First-principles data

cubic Laves phase HfZn2, V(Hf)^{0} defect, 24-atom host supercell
functional: r2SCAN
avg. 1NN radial relaxation around the defect (+ outward, − inward): -0.021 Å
greatest distance moved by any host atom: 0.199 Å

lithium chromium oxide LiCr3O8 (No. 58), V(Cr)^{0} defect (4-fold site), 48-atom host supercell
functional: r2SCAN
remark: not the ground state
avg. 1NN radial relaxation around the defect (+ outward, − inward): -0.148 Å
greatest distance moved by any host atom: 1.069 Å

Nb2CN (No. 164), V(Nb)^{0} defect, 36-atom host supercell
functional: PBEsol
avg. 1NN radial relaxation around the defect (+ outward, − inward): 0.079 Å
greatest distance moved by any host atom: 0.118 Å

ordered Mg0.25Zn0.75O (No. 221), Zn(Mg)^{0} defect, 32-atom host supercell
functional: PBEsol
avg. 1NN radial relaxation around the defect (+ outward, − inward): 0.018 Å
greatest distance moved by any host atom: 0.018 Å